DFT results

In4P3As in P3m1, neutral P-on-As antisite, 32-atom cell by r2SCAN+D3(BJ) -> calculated widest gap in the density of states around E_F 0.886 eV, calculated electronic gap between occupied and empty levels 0.886 eV